Simulation summary

compound; system; theory; remark; desorption energy E_des of the volatile product [eV]
α-cristobalite SiO₂(101) with a surface Cl concentration of 4.9 × 10¹⁴ atoms/cm²; etch step (*O)3SiCl + HF(g) + NH3(g) → (*O)2SiClF + *OH + NH3(g) (HF breaking the Si-O back bond, with NH3 as the proton's relay), cell area 1.63 nm²; RPBE//r2SCAN+rVV10; "not checked against measurements; a better way to the gas may need less"; 0.09